DFT results

cubic Li6PO5I (#216) by DFT (PBEsol) → m_e* 0.50 mₑ
rhombohedral InCoF6 (#148) by DFT (r2SCAN) → maximum atom-resolved spin moment 3.215 μB
monoclinic Sc5AlN6 (#10) by optPBE-vdW → V/N 11.1 Å³ per atom
orthorhombic ordered Sc0.75Ga0.25N (#65), -1.5% biaxial strain in the (010) plane, other dimensions held by mBJ → theoretical energy band gap 1.48 eV
tetragonal YLuVAsO8 (#119) by DFT (r2SCAN) → frequency of the lowest Γ-point optical mode (negative values denote imaginary frequencies) 89.44 1/cm, average electronic part of the relative permittivity 3.704, directionally averaged long-wavelength refractive index 1.925, birefringence (n_e − n_o) 0.165
Hf2InC MAX phase (P63/mmc) by DFT (r2SCAN) (remark: without LO-TO splitting) → highest phonon wavenumber at q = 0 (without LO–TO splitting) 601 1/cm
cubic ordered In0.25Ga0.75P (#215), on the lattice of InGa3As4 by evGW@r²SCAN → theoretical energy band gap 1.44 eV
cubic Sr2Pb (#225) by WC → single-crystal elastic constant C44 12.84 GPa, isotropic Poisson ratio (VRH) 0.245, polycrystalline longitudinal elastic wave velocity v_l 3.026 km s⁻¹, polycrystalline transverse sound velocity 1.758 km s⁻¹, Θ_D (elastic) 166.5 K
ε1-Cu3Ge (Pmmn), -1% uniaxial strain along [001] by vdW-DF3-opt1 → V/N 12.3 Å³ per atom
Cu5AgSi (P4/mmm) by hybrid DFT (HSE06) → bulk modulus 112 GPa
hexagonal BaPt3Cu2 (#191) by DFT (r2SCAN) → formation energy from the elements -0.57 eV/atom
tetragonal Ag2HgSnTe4 (#121) by DFT (LDA) → theoretical energy band gap 0.00 eV